crystal, symmetry, system, functional, remark, result
Sr6CN2Se, P4/mmm, -, PBEsol, without LO-TO splitting, highest zone-center phonon 451 cm-1
potassium scandium tin oxide KScSn2O6, Amm2, at 4 GPa, r2SCAN, -, longest distance from Sc to its first shell of neighbours 2.230 Å; change in volume -2.639 %
LiAsF6, R-3, -, CHGNet 0.3.0 (machine-learned potential), -, volume 13 Å³/atom
strontium hafnium sulfide SrHfS3, Pm-3m, -, PBEsol, -, calculated band gap 0.6 eV